adsorbed ZnF2 on Ir(111)
functional: rev-vdW-DF2
remark: this method missed its lab check on binding energies
harmonic free energy of adsorption at 10 Pa (200 °C): -0.28 eV
harmonic free energy of adsorption at 10 Pa (300 °C): -0.06 eV
harmonic free energy of adsorption at 10 Pa (400 °C): 0.15 eV